We ran DD-r2SCAN on interstitial Rh in monoclinic HfO2 in P21/c (net spin 1 μB at charge 0 and 0 μB at charge -1) (remark: one charge is never the lowest (negative U); a lower electronic state was found; such values missed their lab check) and found that its vertical photoionization energy for electron emission from charge state -1 is 3.22 eV.